DFT results

- silver hafnium telluride Ag4HfTe4 [I-42m, #121], positive charge carriers (holes): r²SCAN + spin-orbit coupling peak relaxation-time-normalized power factor at room temperature with S at least 100 μV K⁻¹ in absolute value 6.7 ×10¹⁰ W/(m K² s)
- LiMgPO4 [Pnma, #62], positive charge carriers (holes): r²SCAN + spin-orbit coupling peak thermoelectric power factor per relaxation time at room temperature 8.1 ×10¹⁰ W/(m K² s), peak thermoelectric power factor per relaxation time at 600 K 18 ×10¹⁰ W/(m K² s), peak thermoelectric power factor per relaxation time at 900 K 23 ×10¹⁰ W/(m K² s)
- BaCu2O2 [I41/amd], holes: r²SCAN + spin-orbit coupling peak thermoelectric power factor per relaxation time at room temperature 5.4 ×10¹⁰ W/(m K² s), peak thermoelectric power factor per relaxation time at 600 K 13 ×10¹⁰ W/(m K² s), peak thermoelectric power factor per relaxation time at 900 K 20 ×10¹⁰ W/(m K² s)
- rubidium sodium oxide RbNaO [P4/nmm, #129], positive charge carriers (holes): HSE06 + spin-orbit coupling peak thermoelectric power factor per relaxation time at room temperature 17 ×10¹⁰ W/(m K² s), peak thermoelectric power factor per relaxation time at 600 K 31 ×10¹⁰ W/(m K² s), peak thermoelectric power factor per relaxation time at 900 K 33 ×10¹⁰ W/(m K² s)